formula & space group & case & theory & remark & result \\
\hline
tetragonal CaIn2Si2 & No. 99 & ε_[001] = +1.5%, uniaxial & PBE+D4 & doubtful & DOS near E_F (about ±0.2 eV) 0.165 states/eV per atom \\
rhombohedral TiNbCGe & No. 160 & - & GGA-PBE & doubtful: it includes the strain energy of another functional's geometry & formation energy from the elements -0.6 eV/atom \\
monoclinic WNiSi4 & No. 12 & - & GGA-PBE & - & calculated band gap 0.0 eV \\
monoclinic ordered W0.5Mo0.5Te2 & No. 8 & P = 4 GPa & HSE06@PBE & - & calculated minimum direct band gap 1.327 eV \\